MS-PBEl predicts that GaBNAs [P-6m2, hexagonal] (remark: doubtful: it includes the strain energy of another functional's geometry) has a ΔEf of 0.20 eV/atom.
DFT (PBEsol) gives VNb5N6 [P-62m, hexagonal] a ΔEf of -1.29 eV/atom.
r2SCAN meta-GGA predicts that Zr2PdNiZn2In2 [P-4m2, tetragonal] has a ΔEf of -0.42 eV/atom.
r2SCAN meta-GGA gives Sn3SiO8 [Immm, orthorhombic] a ΔEf of -2.03 eV/atom.
DFT (PBEsol) gives MoVSi [P4/nmm, tetragonal] a ΔEf of -0.43 eV/atom.
HSE06 hybrid DFT gives LuScSe2O6F2 [Pm, monoclinic] a ΔEf of -2.41 eV/atom.
HSE06 hybrid DFT predicts that AgBiOTe [P4/nmm] has a ΔEf of -0.56 eV/atom.
r2SCAN meta-GGA predicts that Ba3Ca3Bi2SbH3 [R32, rhombohedral] has a ΔEf of -0.96 eV/atom.
MACE-MPA-0 (machine-learned potential) predicts that Na2YBiSe4 [P2/m] has a ΔEf of -1.24 eV/atom.
r2SCAN meta-GGA predicts that Ca2RuGa3 [R-3m] has a ΔEf of -0.47 eV/atom.
DFT (PBEsol) gives CsBa2TaO5 [Immm, orthorhombic] a ΔEf of -2.76 eV/atom.
r²SCAN+SOC predicts that Ga3P2Sb [Cm] has a ΔEf of -0.35 eV/atom.
HSE06 hybrid DFT predicts that CaRuPb2O6 [R-3, rhombohedral] has a ΔEf of -1.34 eV/atom.
r²SCAN+SOC predicts that KRb3Tl2I6 [C2, monoclinic] (remark: doubtful: it includes the strain energy of another functional's geometry) has a ΔEf of -1.48 eV/atom.
DFT (PBEsol) predicts that Cu3AsTe4 [I-42m, tetragonal] has a ΔEf of 0.01 eV/atom.
PET-OMat-S (machine-learned potential) predicts that KNaGe2H6 [Pm, monoclinic] (remark: doubtful: it relaxed to a cell whose proportions differ from the given one's by over 8%) has a ΔEf of -0.10 eV/atom.